Calculated properties

compound  system  functional  remark  result
gas-phase dissociation AlMe3(py) → AlMe2(py) + CH3  py: pyridine  PBE0-D3(BJ)//ωB97X-D3(BJ)  not checked against measurements  bond dissociation energy at 0 K 2.97 eV
dissociation of ReO2(NH2)⁺ into ReO2 and NH2⁺ in the gas phase  -  ωB97M-V//ωB97X-D3(BJ)  not checked against measurements  dissociation energy at 0 K 6.75 eV
the fcc Rh(111) / about 5 Å of melt-quenched TiN / fcc Rh(111) junction  the lowest in energy of 3 small samples, listed from the bottom up, close-packed rows parallel, the two leads aligned  RPBE  the same calculation in r2SCAN missed its lab check; a learned potential made the glass; the film has reacted with the leads  rigid work of separation (at the weakest rigid cut) 2.65 J/m²; relaxed work of separation (at the weakest rigid cut) 1.80 J/m²; rigid work of separation (between the lower Rh and the TiN) 3.82 J/m²; rigid work of separation (between the TiN and the upper Rh) 2.65 J/m²
aqueous Si-OH at a corner of the cube Si8O12, whose other corners bear H  before any attack on the bond shown by the dash  ωB97M-V/SMD//B3LYP-D4  -  Si-O Wiberg bond order (bond to the leaving group) 0.79; intrinsic atomic orbital charge on the central Si 1.97 e; intrinsic atomic orbital charge on the leaving O -0.90 e; HOMO energy -11.339 eV; LUMO energy (may be a diffuse state) 0.742 eV
the gas-phase protolysis NbF5 + H2O2 → Nb(OOH)F4 + HF  -  PW6B95-D3(BJ)//ωB97X-D3(BJ)  the same calculation in ωB97M-V missed its lab check on transition metals' reaction enthalpies  reaction enthalpy at 298 K 6.4 kJ/mol
baddeleyite (zirconium oxide)  Ti_Zr, charge -2, spin 1, about C1 symmetry, nucleus: Zr with 7 O at 1.98 to 2.32 Å, 3.93 Å from the atom with the most spin  HSE06  not checked against measurements  quadrupole coupling eQVzz/h of ⁹¹Zr -33.4 MHz; field-gradient asymmetry η 0.58
[Co(HO2)(H2O)5]⁺(aq)  octahedral, quartet, ligand bound by 1 O, protonated at O; ligand, in any protonation state: peroxide  B3LYP-D4/C-PCM with no outer waters  -  bond length from Co to the ligand's O 1.951 Å; shortest bond length from Co to water 2.138 Å; longest bond length from Co to water 2.191 Å
Br⁺ fragment ion production via e⁻ + CHFBrI → CHFI + Br⁺ + 2e⁻ in the gas phase  -  CCSD(T)//ωB97X-D3(BJ)  -  thermochemical threshold energy at 0 K 14.39 eV